Calculated properties

r²SCAN run on V3Ru2Au2 (space group #139) finished: E_f = -0.19 eV per atom
r²SCAN run on IrSiAsP (space group #14) finished: E_f = -0.43 eV per atom
r²SCAN run on Si39C41 (space group #82) finished: E_f = -0.25 eV per atom
r²SCAN run on La2NiGeO6 (space group #148) finished: E_f = -2.74 eV per atom
GGA-PBEsol run on Ir4Ga (space group #139) finished: E_f = -0.09 eV per atom
r²SCAN run on ThGeO (space group #47) finished: E_f = -2.38 eV per atom
r²SCAN run on In2Ta3S6 (space group P-62m) finished: E_f = -1.06 eV per atom
r²SCAN+D4 run on Sc3Bi2N2 (space group #166) finished: E_f = -1.45 eV per atom
r²SCAN run on HgBeF4 (space group P21/c) finished: E_f = -2.54 eV per atom
r²SCAN run on V3Be2Si (space group #63) finished: E_f = -0.30 eV per atom
r²SCAN run on Hf3In2B4 (space group #164) finished: E_f = -0.73 eV per atom
r²SCAN run on MgAl28O42 (space group #146) finished: E_f = -3.21 eV per atom
r²SCAN run on Ti2Os3Si (space group #139) finished: E_f = -0.73 eV per atom
r²SCAN run on Ca4Al2Sb2Se3 (space group P63/mmc) finished: E_f = -1.51 eV per atom
r²SCAN run on Cu3GaAl8O15 (space group #8) finished: E_f = -2.71 eV per atom
r²SCAN+rVV10 run on LiInO2 (space group #166) finished: E_f = -1.98 eV per atom
r²SCAN run on SrAg2SiTe4 (space group I-42m) finished: E_f = -0.57 eV per atom
r²SCAN+rVV10 run on ZnAl6As4Se4 (space group #113) finished: E_f = -0.77 eV per atom
r²SCAN+rVV10 run on half-Heusler TiPtSn finished: E_f = -0.93 eV per atom
r²SCAN+rVV10 run on GaAsO3 (space group P-1) finished: E_f = -1.65 eV per atom
r²SCAN run on Na5TlC12(BH4)2 (space group #164) finished: E_f = -0.16 eV per atom
r²SCAN run on half-Heusler ErPdSb finished: E_f = -1.25 eV per atom
r²SCAN+rVV10 run on Sm(HSeO3)(SeO3)·2H2O (space group #19) finished: E_f = -1.48 eV per atom
r²SCAN run on NiCuGa3 (space group #156) finished: E_f = -0.26 eV per atom